Calculations on La on Si's site near the interface of SiO2 on the polar faces of 4H-SiC (0.9 Å into the 4H-SiC from interface 2, the C face, (000-1), of 4H-SiC against SiO2, at a site bonded to 4 C, Fermi level at the VBM of 4H-SiC, against double hcp La and Si) with hybrid DFT (HSE06) (remark: one site in one model; includes a wider rearrangement of the stack; not converged with the cell's size; its depth differs with its charge; a hybrid's energy for a metal is a doubtful reference; not checked against measurements) yield a defect formation energy in charge state -3 of 11.40 eV.
With hybrid DFT (HSE06), we obtain for the N_O substitutional defect near the SiO2/GaN interface, polar-face model (1.3 Å into the amorphous SiO2 from interface 1, the Ga face, (0001), of GaN against SiO2, at a site bonded to 1 Ga + 1 Si, Fermi level at the VBM of GaN, against N2 molecules and O2 molecules) (remark: one site in one model; includes a wider rearrangement of the stack; not converged with the cell's size; not checked against measurements) a defect formation energy in charge state +3 of 1.70 eV.
Calculations on H_O in a-InSiO (In:Si = 5:1) (mean over 4 sites with 4 In around the site, Fermi level at the conduction band minimum, against ½O2 and ½H2) with hybrid DFT (HSE06) (remark: a learned potential made the glass; not checked against measurements) yield a formation energy in charge state +1 of 2.86 eV.
Calculations on atomic Al adsorbed on Al/Co-terminated CoAl(110) precovered with 14.3 Al per nm² (0.91 nm² cell) with rev-vdW-DF2 (remark: this method missed its lab check on clean surfaces) yield a formation energy with respect to Al(s) of 0.04 eV and a shift in adsorption energy vs. the clean surface (positive if weaker) of 0.60 eV.
Calculations on an O vacancy in amorphous In-Sn oxide (In:Sn = 9:1) (mean over sites, Fermi level at the conduction band minimum, against ½O2) with HISS (remark: a learned potential made the glass; not checked against measurements; some of its traps are shallow in r2SCAN, and may ionise in a larger cell; at some sites another trap is over 1 eV lower) yield a formation energy in charge state 0 of 4.11 eV.
With hybrid DFT (HSE06), we obtain for Ge on Si's site near the interface of pseudomorphic Si0.75Ge0.25 on Si(001) (2.0 Å into the Si from interface 1, at a site bonded to 4 Si, Fermi level at the VBM of Si0.75Ge0.25, against Ge and Si) (remark: one site in one model; not checked against measurements) a defect formation energy in charge state 0 of 0.04 eV.
Calculations on NH2 on Br/Mo(321) at an Br precoverage of 7.2 atoms/nm² (in-plane cell area 1.11 nm²) with r²SCAN+rVV10//rev-vdW-DF2 (remark: the same calculation in rev-vdW-DF2 missed its lab check on clean surfaces) yield a formation energy referenced to gas-phase NH3 and H2 of -1.31 eV and a shift in adsorption energy vs. the clean surface (positive if weaker) of 0.56 eV.
Calculations on SiI* on Si-terminated Mo3Si(110) precovered with 17.7 Si*/nm² (in-plane cell area 1.35 nm²) with optB88-vdW//rev-vdW-DF2 (remark: the same calculation in rev-vdW-DF2 missed its lab check on clean surfaces; the surface itself rearranges; the search may have missed a lower arrangement of the layer) yield a formation energy referenced to gas-phase SiH4, HI and H2 of -1.50 eV and a shift in adsorption energy vs. the clean surface (positive if weaker) of 0.02 eV.
Calculations on CHCHCCHCHCHO adsorbed on Rh(100) with rev-vdW-DF2 (remark: this method missed its lab check) yield a formation energy referenced to gas-phase CH4, H2O and H2 of 4.91 eV.
Calculations on Si_Al near the a-Al2O3/a-SiO2 interface (1.0 Å into the amorphous Al2O3 from interface 2, at a site bonded to 4 O, Fermi level at the VBM of amorphous Al2O3, against Si and fcc Al) with HISS (remark: one site in one model; a hybrid's energy for a metal is a doubtful reference; not checked against measurements) yield a defect formation energy in charge state +1 of -2.74 eV, a defect formation energy in charge state 0 of 3.97 eV and a defect formation energy in charge state -1 of 9.93 eV.
With optB88-vdW//rev-vdW-DF2, we obtain for SiHI2 on the N(CH3)2-modified NbSi2(10-12) slab (silicon termination, initial N(CH3)2 surface density 3.9 per nm²) (in-plane cell area 1.53 nm²) (remark: the same calculation in rev-vdW-DF2 missed its lab check on clean surfaces; the surface itself rearranges; a bond is so stretched that an adsorbate may be little more than its pieces; the layer rearranges into a higher form than its reference, and a lower one may exist; an adsorbed state may be short-lived) a formation energy referenced to gas-phase HI, SiH4 and H2 of -1.97 eV and a shift in adsorption energy vs. the clean surface (positive if weaker) of 0.64 eV.
With RPBE//rev-vdW-DF2, we obtain for W(ads) on WSi2(112) (tetragonal, Si termination, Si precoverage 12.1 nm⁻²) (in-plane cell area 1.24 nm²) (remark: the same calculation in rev-vdW-DF2 missed its lab check on clean surfaces; the surface itself rearranges; the layer rearranges into a higher form than its reference, and a lower one may exist) a formation energy with respect to W(s) of 0.15 eV and a shift in adsorption energy vs. the clean surface (positive if weaker) of -1.15 eV.